SrPd2As2 (I4/mmm), (112) surface / GGA-PBEsol / work function: 4.0 eV
uranium oxytetrafluoride (No. 36) / HSE06+D3 / calculated band gap: 4.4 eV